DFT results

When a tetragonal YMnFeSi₂(100) slab [#119] (5.8 Å thick) is calculated with GGA-PBEsol, the magnetization M is 0.70 μB/atom.

When a (11-20) surface slab of PtPdNi₂ (roughly 8 Å in thickness, outermost Pd sites occupied by Fe) is calculated with HSE, the magnetization M is 0.92 μB/atom.

We ran r²SCAN0 on cubic Ni₄SnSiO₈ [#216] and found that its magnetization M is 0.57 μB/atom.

We ran WC on a (010) surface slab of IrCo (t_film ≈ 8 Å, surface ∥ parent {0001}_hex) and found that its magnetization M is 0.71 μB/atom.